TASK predicts that InGaSTe in Ima2 (at 4.5 GPa) has an effective mass of electrons of 0.32 m₀.

HSE06+D3 predicts that NS₃F in Pc has an effective mass of electrons of 1.31 m₀.

r²SCAN gives Al₄PBiSb₂ in I4̄2m an effective mass of electrons of 0.28 m₀.

TASK predicts that Ga₂S₂Te in I4₁md (remark: doubtful: the cell may not be fully relaxed) has an effective mass of electrons of 0.51 m₀.

PBEsol predicts that AlGaS₂Te in Pmm2 ([100], [001] shear strain component = +4.5%) (remark: doubtful) has an effective mass of electrons of 0.44 m₀.

PBEsol predicts that CuAgC₄N₆ in Amm2 (under biaxial strain of +2% in the (001) plane, other dimensions fixed) has an effective mass of electrons of 0.39 m₀.

PBEsol gives AgCNS in C2/c (-3% uniaxial deformation along [100]) (remark: doubtful: it relaxed to a cell whose proportions differ from the given one's by over 8%) an effective mass of electrons of 0.51 m₀.

HSE06 predicts that CsRbPdC₂ in P3m1 has an effective mass of electrons of 0.57 m₀.

HSE06 gives Li₂AgTaSe₂S₂ in Fmm2 an effective mass of electrons of 0.54 m₀.

PBEsol predicts that Rb₂CaMgSb₂ in P4̄m2 (-1% uniaxial deformation along [001]) has an effective mass of electrons of 0.16 m₀.

SCAN gives Ba₂SrZr₃O₉ in Pmm2 (remark: doubtful: the result may have an error that comes from the set-up or the analysis) an effective mass of electrons of 0.53 m₀.

rVV10 predicts that C₉H₅F₃MoO₃ in P1 (at 8 GPa) (remark: doubtful) has an effective mass of electrons of 6.78 m₀.

r²SCAN predicts that AgAuZnSiS₄ in I4̄ (biaxially strained by -1% in the (001) plane) has an effective mass of electrons of 0.20 m₀.

PBEsol gives LaInS2 in R-3m (+1.5% biaxial strain in the (0001) plane) an effective mass of electrons of 1.37 m₀.

rMS-RPBEl predicts that CsKSe in P4/nmm has an effective mass of electrons of 0.32 m₀.

PBEsol gives BeHgZn₂S₃Se in Cm an effective mass of electrons of 0.15 m₀.

TASK gives HgGa₂SSe₃ in P1 an effective mass of electrons of 0.20 m₀.

r²SCAN predicts that Na₂SrBe₂F₈ in R3̄m ([112̄0], [11̄00] shear strain component = +3.6%) has an effective mass of electrons of 0.57 m₀.

PBEsol gives LiCa₂AgCl₆ in R3 (at 2 GPa) an effective mass of electrons of 0.48 m₀.

PBEsol predicts that Ga₅AlP₂Sb₄ in C2 has an effective mass of electrons of 0.05 m₀.

r²SCAN gives CsOsF6 in R-3m (-0.5% uniaxial strain along [1-100]) (remark: doubtful) an effective mass of electrons of 5.38 m₀.

PBEsol predicts that MgHgGe₂P₄ in I4̄ has an effective mass of electrons of 0.10 m₀.

r²SCAN gives RbPbBi in P6₃mc (remark: doubtful) an effective mass of electrons of 0.22 m₀.

rev-vdW-DF2 predicts that SnH₃Cl in Cmc2₁ has an effective mass of electrons of 0.50 m₀.